Simulation summary

DFT-PBEsol run on BrNNi2 in P-6m2 finished: net magnetization = 0.01 μ_B/atom
DFT (LDA) run on GeSi3Ti3Zr in Pm, +3.6% (001) biaxial strain finished: density of states within about 0.2 eV of the Fermi energy = 0.408 states/eV per atom
rSCAN run on N6Ta5V in P-6 finished: calculated band-gap energy = 0.00 eV
DFT-PBEsol run on Br6SeTl2 in Fm-3m (remark: doubtful) finished: reciprocal of the direction-averaged inverse hole effective mass = 1.020 mₑ